First-principles data

Within LDA, the tetragonal GaAl4N5(110) surface in I4/m (thickness t = 4.6 Å) is found to have an E_vac − E_CBM of 3.83 eV.
A thin film exposing the (110) face of Al2PAs (~8 Å thick, outermost As replaced by N) was studied in HSE06, where its E_vac − E_CBM equals 3.69 eV.